{"formula": "TiCrAlC", "sg": "P6₃mc", "xc": "DFT-r2SCAN", "remark": "metallic, and in good metals electrons carry most of the heat", "bulk-to-shear modulus ratio": 1.12, "longitudinal elastic wave velocity (v_l) [km/s]": 8.05, "transverse speed of sound [km/s]": 5.14, "average speed of sound [km/s]": 5.65, "T_Debye [K]": 725, "lower limit of lattice thermal conductivity [W/mK]": 1.9}
{"formula": "Y₄RhZn₃", "sg": "P4/mmm", "xc": "DFT-r2SCAN", "remark": "metallic, and in good metals electrons carry most of the heat", "bulk-to-shear modulus ratio": 2.05, "longitudinal elastic wave velocity (v_l) [km/s]": 4.46, "transverse speed of sound [km/s]": 2.42, "average speed of sound [km/s]": 2.70, "T_Debye [K]": 288, "lower limit of lattice thermal conductivity [W/mK]": 0.66}
{"formula": "Mn₂Co₂IrPtGa₂", "sg": "P-4m2", "xc": "DFT-r2SCAN", "remark": "metallic, and in good metals electrons carry most of the heat", "bulk-to-shear modulus ratio": 2.46, "longitudinal elastic wave velocity (v_l) [km/s]": 4.93, "transverse speed of sound [km/s]": 2.53, "average speed of sound [km/s]": 2.83, "T_Debye [K]": 358, "lower limit of lattice thermal conductivity [W/mK]": 1.0}
{"formula": "Mg8Ag2Sn", "sg": "Imm2", "xc": "DFT-r2SCAN", "remark": "metallic, and in good metals electrons carry most of the heat", "bulk-to-shear modulus ratio": 2.57, "longitudinal elastic wave velocity (v_l) [km/s]": 4.44, "transverse speed of sound [km/s]": 2.25, "average speed of sound [km/s]": 2.52, "T_Debye [K]": 271, "lower limit of lattice thermal conductivity [W/mK]": 0.65}